First-principles data

formula & case & functional & remark & activation energy relative to the separately adsorbed reactants [eV] \\
\hline
cyclo[C(CH2CH3)(O)CHCHCHCH]_ad + O_ad → cyclo[C(CH2CH3)(O)CHCCHCH]_ad + OH_ad on the (100) surface of Ir & - & rev-vdW-DF2 & this method missed its lab check; the barrier may be too low, as DFT didn't follow the whole path & 1.28 \\
Mo(acac)2* + O* → Mo(acac)* + CH3C(O)2CHC(CH3)O* step on molybdenum (111) & acac: acetylacetonate & optB88-vdW//rev-vdW-DF2 & the same calculation in rev-vdW-DF2 missed its lab check & 1.40 \\